Simulation summary

[revPBE] orthorhombic YTlGe (010) (Cmcm), film thickness 20.7 Å (remark: doubtful: it includes the strain energy of another functional's geometry): surface energy = 0.77 J/m2
[DFT-PBEsol] Si5C3 (Pm), neutral C vacancy (site 2 of 3), 32-atom cell: density of states within about 0.4 eV of the Fermi level = 0.152 states/eV per atom